{"formula": "free-standing (001) slab of monoclinic (P21/c) ZrO₂ with 6 cation layers", "case": "with 1 × (3 O replaced by 2 N) on each face per 27 Å² cell", "xc": "r²SCAN+rVV10", "remark": "not checked against measurements; the k-mesh can miss a band edge", "E_vac − E_VBM averaged over both surfaces [eV]": 6.71, "electron affinity χ (two-surface average) [eV]": 3.47, "calculated electronic band gap (counting any surface states) [eV]": 3.24}
{"formula": "unsupported 2-cation-layer HfO₂ (010) slab cleaved from the centrosymmetric orthorhombic Pbcn phase", "case": "indexed on a 4.9 × 5.7 × 5.2 Å cell, bare", "xc": "one-shot HSE06 on r²SCAN+rVV10 orbitals and geometries", "remark": "not checked against measurements; the k-mesh can miss a band edge", "E_vac − E_VBM averaged over both surfaces [eV]": 8.28, "electron affinity χ (two-surface average) [eV]": 2.51, "calculated electronic band gap (counting any surface states) [eV]": 5.77}
{"formula": "Pca2_1 Hf₀.₅Zr₀.₅O₂ (010) slab in vacuum (6 cation layers)", "case": "polar axis c, Hf and Zr in alternate planes, with 2 × (O replaced by 2 F) on each face per 27 Å² cell", "xc": "HSE06 on r²SCAN+rVV10 geometries", "remark": "this method missed its lab check; it may have no barrier to the lower form; only metastable; the k-mesh can miss a band edge", "ionization energy from the bulk VBM averaged over both surfaces [eV]": 8.54}